Calculated properties

compound; system; theory; remark; result
amorphous In-Ga-Zn-O (In:Ga:Zn = 2:3:1); hydroxyl's O at interstitial H (charge +1); r2SCAN with a full core hole; "such values missed their lab check; a learned potential made the glass; some sites aren't minima in HSE06; some sites include a lasting rearrangement of the glass"; "mean O K-edge absorption centroid energy of the 3 O atoms bonded to 1 In and 2 Ga (window 528–548 eV, broadening 1 eV, energy scale calibrated to the measured peak of ZnO) 539.94 eV; centroid of the O K-edge X-ray absorption spectrum between 528 and 548 eV, broadened by 1 eV, aligned to the experimental peak of ZnO and averaged over the 4 sites where O is coordinated by 1 In, 1 Ga and 1 Zn 539.41 eV; ΔE_onset at the O K absorption edge (same atom, with defect minus without), mean over 34 sites 1.93 eV; ΔE_onset (O K-edge XAS, same atom with defect minus without, min over 34 sites) 1.22 eV; shift in the O K-edge onset energy relative to the same atom in the defect-free structure, highest value among 34 sites 2.57 eV; 1σ width of the distribution of O K-edge absorption onset shifts over 34 sites 0.34 eV"
amorphous In-Ga-Zn oxide (In:Ga:Zn = 1:2:1); random O atom, defect-free; LAK with a full core hole on r2SCAN geometries; "such values missed their lab check; a learned potential made the glass"; "normalized first moment of the O K-edge absorption spectrum over 528–548 eV (1 eV broadening, calibrated to the measured ZnO peak, 64-site average) 538.58 eV; lowest of 64 site-resolved oxygen K-edge absorption centroids (taken from 528 to 548 eV, spectra broadened by 1 eV and calibrated to the experimental ZnO peak) 538.04 eV; centroid energy E_c of the O K-edge X-ray absorption spectrum (integration window 528–548 eV, 1 eV broadening, measured ZnO peak as energy calibrant, largest value for 64 sites) 539.08 eV; 1-standard-deviation spread in the center of gravity of the O K-edge absorption spectrum over 64 sites 0.27 eV; mean O K-edge absorption centroid energy of the 6 O atoms bonded to 2 Ga and 1 Zn (window 528–548 eV, broadening 1 eV, energy scale calibrated to the measured peak of ZnO) 538.73 eV; centroid of the O K-edge X-ray absorption spectrum between 528 and 548 eV, broadened by 1 eV, aligned to the experimental peak of ZnO and averaged over the 3 sites where O is coordinated by 3 Ga 539.06 eV"
amorphous In-Ga-Zn oxide (In:Ga:Zn = 5:1:6); random O atom, defect-free; LAK with a full core hole on r2SCAN geometries; "such values missed their lab check; a learned potential made the glass"; "normalized first moment of the O K-edge absorption spectrum over 528–548 eV (1 eV broadening, calibrated to the measured ZnO peak, 56-site average) 538.37 eV; lowest of 56 site-resolved oxygen K-edge absorption centroids (taken from 528 to 548 eV, spectra broadened by 1 eV and calibrated to the experimental ZnO peak) 537.90 eV; centroid energy E_c of the O K-edge X-ray absorption spectrum (integration window 528–548 eV, 1 eV broadening, measured ZnO peak as energy calibrant, largest value for 56 sites) 538.79 eV; 1-standard-deviation spread in the center of gravity of the O K-edge absorption spectrum over 56 sites 0.22 eV; mean O K-edge absorption centroid energy of the 3 O atoms bonded to 2 In and 1 Zn (window 528–548 eV, broadening 1 eV, energy scale calibrated to the measured peak of ZnO) 538.37 eV; mean O K-edge absorption centroid energy of the 11 O atoms bonded to 2 In and 2 Zn (window 528–548 eV, broadening 1 eV, energy scale calibrated to the measured peak of ZnO) 538.28 eV"
amorphous Ga-Zn-O with Ga:Zn = 1:1; hydroxyl's O at interstitial H (charge +1); LAK with a full core hole on r2SCAN geometries; "such values missed their lab check; a learned potential made the glass; some sites include a lasting rearrangement of the glass"; "centroid of the O K-edge X-ray absorption spectrum between 528 and 548 eV, broadened by 1 eV, aligned to the experimental peak of ZnO and averaged over the 6 sites where O is coordinated by 2 Ga 539.70 eV; mean O K-edge absorption centroid energy of the 12 O atoms bonded to 1 Ga and 1 Zn (window 528–548 eV, broadening 1 eV, energy scale calibrated to the measured peak of ZnO) 539.48 eV; mean O K-edge absorption centroid energy of the 9 O atoms bonded to 1 Ga and 2 Zn (window 528–548 eV, broadening 1 eV, energy scale calibrated to the measured peak of ZnO) 539.54 eV; centroid of the O K-edge X-ray absorption spectrum between 528 and 548 eV, broadened by 1 eV, aligned to the experimental peak of ZnO and averaged over the 5 sites where O is coordinated by 3 Zn 539.16 eV; ΔE_onset at the O K absorption edge (same atom, with defect minus without), mean over 32 sites 1.77 eV; ΔE_onset (O K-edge XAS, same atom with defect minus without, min over 32 sites) 0.49 eV"